Computed values

r2SCAN meta-GGA gives orthorhombic Pd2PtGe (palladium platinum germanide) (Fmmm) an abs. cross section per particle volume (small sphere in water, 400–700 nm) of 13 μm²/μm³ and an abs. cross section per particle volume (small sphere in water, 700–1350 nm) of 3.4 μm²/μm³.

r2SCAN meta-GGA gives orthorhombic SrLaSi3 (strontium lanthanum silicide) (Cmcm) an average interband contribution to Im(ε) in the 800–2500 nm range of 32.

r2SCAN meta-GGA gives Y6GaAl5 (Cmmm) an average Bader charge of Y of 1.35 e, an average Bader charge of Ga of -1.46 e and an average Bader charge of Al of -1.33 e.

r2SCAN meta-GGA gives tetragonal intermetallic La2AuZn4Al3 (P-4m2) an unscreened plasma frequency of 4.59 eV, a Fermi-surface rms average of v_F of 6.73 ×10⁵ m/s, a ρ_0λ product of 16.4 ×10⁻¹⁶ Ω m², a minimum plasma frequency of 4.22 eV, a max. plasma freq. of 4.76 eV and a best-axis ρλ of 14.7 ×10⁻¹⁶ Ω m².

r²SCAN+rVV10 gives Cs4BrCl3 (Pm-3m) a B/G of 2.55, a longitudinal elastic wave velocity (v_l) of 2.61 km s⁻¹, a transverse sound velocity of 1.32 km s⁻¹, an average elastic wave velocity v_m of 1.48 km s⁻¹, a Θ_D of 126 K and a κ_ph,min of 0.24 W/m-K.

r²SCAN+rVV10 predicts that orthorhombic BaYAuSeS2 (Cmcm) has a number of electrons in occupied 5p states per Ba atom of 6.0, an occupied Ba 5p band center relative to the valence band maximum of -12.88 eV, a number of electrons in occupied 4d states per Y atom of 1.9, a number of electrons in occupied 5d states per Au atom of 9.6, an occupied Au 5d band center relative to the valence band maximum of -3.87 eV and a number of electrons in occupied 4p states per Se atom of 4.9.

HSE06 hybrid DFT predicts that monoclinic Rb2Nb2P2S11 (P2_1/m) has a computed min. direct gap of 2.11 eV and a computed E_g (with SOC) of 2.11 eV.

r2SCAN meta-GGA gives monoclinic intermetallic Ag6In2Al (C2/c) a ρλ product along the least favorable axis of 15.5 ×10⁻¹⁶ Ω m².